First-principles data

## Cd2HgZnS4 (space group Pm, #6), Pm configuration, 62% heteroatomic pairs
hybrid DFT (HSE06) results
calculated band gap: 1.62 eV